C on O's site with added F near the interface of amorphous Al2O3 on amorphous InGaZnO4, 6.3 Å into the amorphous InGaZnO4 from interface 2 / TASK (remark: one site in one model; includes a wider rearrangement of the stack; its depth differs with its charge; the same calculation in HSE06 missed its lab check) / E(+5/+3) − E_V, with E_V of amorphous InGaZnO4: 1.37 eV
Si on Hf's site with added H near the interface of amorphous HfO2 on amorphous InGaZnO4, 2.6 Å into the amorphous HfO2 from interface 1 / HISS (remark: one site in one model; includes a wider rearrangement of the stack; involves a charge at which the stack's own anions bond to each other; its depth differs with its charge; the same calculation in HSE06 missed its lab check) / E(+3/+1) − E_V, with E_V of amorphous InGaZnO4: 2.21 eV
substitutional In on an Si site near the amorphous SiO2/amorphous InGaZnO4 interface, 2.1 Å from interface 2 in a-SiO2, coordinated by 4 O / r2SCAN meta-GGA (remark: one site in one model; a metastable level in HSE06; includes a wider rearrangement of the stack; involves a charge at which the stack's own anions bond to each other; not converged with the cell's size; the same calculation in HSE06 missed its lab check) / E(+1/0) − E_V, with E_V of amorphous InGaZnO4: 0.37 eV